Computed values

We ran harmonic transition-state theory on rev-vdW-DF2 on the reaction Ta((CH3)3CN)(N(CH3)2)(NH3)* → Ta((CH3)3CN)(N(CH3)2)* + NH3* on N-terminated ε-TaN(10-11) (remark: this method missed its lab check on barriers) and found that its lg(k$_{fwd}$/s⁻¹) at 200 °C is 5.7, its lg(k$_{fwd}$/s⁻¹) at 300 °C is 7.2, its lg(k$_{fwd}$/s⁻¹) at 400 °C is 8.3 and its lg(k$_{rev}$/s⁻¹) at 300 °C, site-normalised, unit coverages is 2.9.

When the Br-transfer step from adsorbed MoOBr$_4$ to the Mo(321) surface, MoOBr$_4$* → MoOBr$_3$* + Br* is calculated with harmonic transition-state theory on optB88-vdW//rev-vdW-DF2 (remark: the same calculation in rev-vdW-DF2 missed its lab check on barriers), the lg(k$_{fwd}$/s⁻¹) at 200 °C is 12.1, the lg(k$_{fwd}$/s⁻¹) at 300 °C is 12.1, the lg(k$_{fwd}$/s⁻¹) at 400 °C is 12.1, the lg(k$_{rev}$/s⁻¹) at 300 °C, site-normalised, unit coverages is -9.2 and the log10 of the probability of reaction per surface impingement from the gas at 300 °C is 0.0.

When the reaction CoH(tmeda)Cl* + H* → Co(tmeda)Cl* + H2* on Al/Co-terminated CoAl(110) (tmeda: tetramethylethylenediamine) is calculated with harmonic transition-state theory on RPBE//rev-vdW-DF2 (remark: the program warned about an electronic state), the common logarithm of the rate constant of the forward reaction in s⁻¹ per site, at 200 °C and unit coverages is -4.9, the common logarithm of the rate constant of the forward reaction in s⁻¹ per site, at 300 °C and unit coverages is -1.6 and the common logarithm of the rate constant of the forward reaction in s⁻¹ per site, at 400 °C and unit coverages is 0.7.

When scission of surface-bound CH$_3$C(O)NCH into surface-bound CH$_3$C(O)N and CH on Ni(111) is calculated with harmonic transition-state theory on rev-vdW-DF2 (remark: this method missed its lab check on barriers), the lg(k$_{fwd}$/s⁻¹) at 200 °C is 3.6, the lg(k$_{fwd}$/s⁻¹) at 300 °C is 5.3, the lg(k$_{fwd}$/s⁻¹) at 400 °C is 6.4 and the lg(k$_{rev}$/s⁻¹) at 300 °C, site-normalised, unit coverages is 1.0.

When the reaction Ru(PhEt)(chd)* + O* → Ru(chd)* + cyclo[C(CH2CH3)(O)CHCHCHCHCH]* on Ru(0001) (PhEt: ethylbenzene, chd: 1,3-cyclohexadiene) is calculated with harmonic transition-state theory on r2SCAN+rVV10//rev-vdW-DF2 (remark: the same calculation in rev-vdW-DF2 missed its lab check on barriers; the path may rise further; only an estimate, as no saddle converged), the common logarithm of the rate constant of the forward reaction in s⁻¹ per site, at 200 °C and unit coverages is -10.0, the common logarithm of the rate constant of the forward reaction in s⁻¹ per site, at 300 °C and unit coverages is -5.9, the common logarithm of the rate constant of the forward reaction in s⁻¹ per site, at 400 °C and unit coverages is -3.0 and the lg(k$_{rev}$/s⁻¹) at 300 °C, site-normalised, unit coverages is -15.0.

We ran harmonic transition-state theory on rev-vdW-DF2 on SiCl$_2$I$_2$(a) → SiCl$_2$I(a) + I(a) on the Si-terminated (10$\bar{1}$2) face of NbSi$_2$ (remark: this method missed its lab check on barriers; the saddle is mainly another motion than the bond's breaking) and found that its lg(k$_{fwd}$/s⁻¹) at 200 °C is 10.7, its lg(k$_{fwd}$/s⁻¹) at 300 °C is 11.0, its lg(k$_{fwd}$/s⁻¹) at 400 °C is 11.2, its lg(k$_{rev}$/s⁻¹) at 300 °C, site-normalised, unit coverages is -3.8 and its log10 of the probability of reaction per surface impingement from the gas at 300 °C is -0.7.

We ran harmonic transition-state theory on RPBE//rev-vdW-DF2 on the O-transfer step from adsorbed HCO to the Cu(111) surface, HCO* → CH* + O* and found that its lg(k$_{fwd}$/s⁻¹) at 200 °C is -6.0, its lg(k$_{fwd}$/s⁻¹) at 300 °C is -2.8, its lg(k$_{fwd}$/s⁻¹) at 400 °C is -0.6 and its lg(k$_{rev}$/s⁻¹) at 300 °C, site-normalised, unit coverages is 5.2.

When the H-transfer step from adsorbed CH$_3$CH(CH$_3$)OH to the Co(0001) surface, CH$_3$CH(CH$_3$)OH* → CH$_3$C(CH$_3$)OH* + H* is calculated with harmonic transition-state theory on optB88-vdW//rev-vdW-DF2 (remark: the same calculation in rev-vdW-DF2 missed its lab check on barriers), the lg(k$_{fwd}$/s⁻¹) at 200 °C is 2.8, the lg(k$_{fwd}$/s⁻¹) at 300 °C is 4.5, the lg(k$_{fwd}$/s⁻¹) at 400 °C is 5.7, the lg(k$_{rev}$/s⁻¹) at 300 °C, site-normalised, unit coverages is 7.1 and the log10 of the probability of reaction per surface impingement from the gas at 300 °C is -5.6.